Computed values

* W2MoReS8 in Cm, -1% biaxial strain in the (100) plane: GFN1-xTB (tight binding) density of states within about 0.4 eV of the Fermi energy 0.248 states/eV per atom
* RhCo$_{11}$ in Pmm2, orthorhombic, under 10 GPa pressure: DFT-LDA density of states within about 0.4 eV of the Fermi energy 1.307 states/eV per atom, spin polarization around the Fermi energy -2.48 %, largest local spin magnetic moment μ$_{spin}$ 1.576 Bohr magnetons
* MoPt$_{2}$Si$_{3}$ in Pmc2$_{1}$, orthorhombic: DFT (PBEsol) density of states within about 0.4 eV of the Fermi energy 0.210 states/eV per atom
* Sr2RuSnO6 in P4/mbm: DFT (PBE) density of states within about 0.4 eV of the Fermi energy 0.277 states/eV per atom, spin polarization around the Fermi energy -27.04 %, largest local spin magnetic moment μ$_{spin}$ 1.221 Bohr magnetons
* MoCo2 in P63/mmc: DFT (PBE) density of states within about 0.4 eV of the Fermi energy 1.615 states/eV per atom
* WSeO$_{6}$ in P4/nmm, tetragonal, using the WMoO$_{6}$ cell parameters: DFT (PBEsol) density of states within about 0.4 eV of the Fermi energy 0.187 states/eV per atom
* Ti8Al2C3N3 in P3m1: DFT (PBEsol) density of states within about 0.4 eV of the Fermi energy 0.429 states/eV per atom
* Mn3AlC in Pm-3m, no spin: DFT (PBE) density of states within about 0.4 eV of the Fermi energy 1.566 states/eV per atom, energy relative to the FM-initialized state 152.6 meV per Mn atom
* CaMg$_{2}$ in P6$_{3}$/mmc, hexagonal: r2SCAN meta-GGA density of states within about 0.4 eV of the Fermi energy 0.615 states/eV per atom
* CrTaC$_{2}$ in R$\bar{3}$m, rhombohedral, without spin polarization: DFT (PBE) (remark: doubtful) density of states within about 0.4 eV of the Fermi energy 0.768 states/eV per atom
* CuZnO$_{2}$ in F$\bar{4}$3m, cubic: DFT-LDA density of states within about 0.4 eV of the Fermi energy 0.697 states/eV per atom
* NaMnVF6 in P42nm, +1% biaxial strain in the (001) plane, other dimensions held: LAK (remark: doubtful: the run may have ended in a false, metastable or unconverged electronic or spin state) density of states within about 0.4 eV of the Fermi energy 0.343 states/eV per atom, spin polarization around the Fermi energy 100 %
* WZrS$_{2}$Te$_{2}$ in Pm, monoclinic, using the WMoS$_{2}$Te$_{2}$ cell parameters: DFT-LDA density of states within about 0.4 eV of the Fermi energy 0.338 states/eV per atom
* Y$_{2}$Sc$_{3}$InSb$_{6}$ in Cm, monoclinic: r2SCAN meta-GGA density of states within about 0.4 eV of the Fermi energy 0.312 states/eV per atom
* FeNi$_{2}$ in Cmmm, orthorhombic: LAK density of states within about 0.4 eV of the Fermi energy 0.594 states/eV per atom, spin polarization around the Fermi energy -59.07 %, largest local spin magnetic moment μ$_{spin}$ 3.149 Bohr magnetons
* RuVNi$_{2}$Si$_{8}$ in P4/mmm, tetragonal: BLYP density of states within about 0.4 eV of the Fermi energy 0.440 states/eV per atom, spin polarization around the Fermi energy 19.91 %, largest local spin magnetic moment μ$_{spin}$ 1.219 Bohr magnetons
* Nb$_{3}$WS$_{8}$ in Imm2, orthorhombic: GFN1-xTB (tight binding) (remark: doubtful: this method may have relaxed the cell to another structure than the given one) density of states within about 0.4 eV of the Fermi energy 0.721 states/eV per atom
* WSi$_{3}$C$_{4}$ in P3m1, trigonal, +0.75% biaxial strain parallel to (0001): GFN1-xTB (tight binding) density of states within about 0.4 eV of the Fermi energy 0.214 states/eV per atom
* Pd$_{3}$As$_{2}$Se$_{2}$ in C2/m, monoclinic, shear strain of +5.4% between the [010] and [001] directions: optB88-vdW density of states within about 0.4 eV of the Fermi energy 0.380 states/eV per atom
* LiNbO2 in P-6m2: DFT (PBEsol) density of states within about 0.4 eV of the Fermi energy 0.452 states/eV per atom, energy relative to the P63/mmc ordering 573.0 meV/atom
* ScBSb$_{2}$ in Cm, monoclinic: DFT-LDA density of states within about 0.4 eV of the Fermi energy 0.291 states/eV per atom
* Sn$_{4}$S$_{3}$Se$_{4}$Te in P3m1, trigonal, using the W$_{4}$S$_{3}$Se$_{4}$Te cell parameters: optB88-vdW density of states within about 0.4 eV of the Fermi energy 0.572 states/eV per atom
* V2WC3 in P-62c, on the lattice of V2WN3: DFT (PBE) density of states within about 0.4 eV of the Fermi energy 0.716 states/eV per atom
* Hf$_{3}$Co$_{4}$Ni$_{2}$Si$_{6}$ in F222, orthorhombic: DFT (PBE) density of states within about 0.4 eV of the Fermi energy 0.621 states/eV per atom